C4H16I4N2O2Pb [P21/c, monoclinic] was studied in r²SCAN+rVV10, where its shear modulus equals 7.8 GPa, its Young's modulus equals 20.4 GPa, its Poisson ratio equals 0.31, its density equals 3.52 g/cm³, its hydrostatic bulk modulus equals 17.4 GPa and its universal anisotropy index equals 0.59.